Calculated properties

crystal	symmetry	system	functional	remark	result
GaW$_{2}$C	P6$_{3}$/mmc	at 4.5 GPa	r2SCAN meta-GGA	without LO-TO splitting	maximum zone-center phonon frequency (no LO-TO splitting) 644 cm⁻¹
Cs5HBrF3	Cm	-	HSE06 hybrid DFT	-	calculated band gap 4.44 eV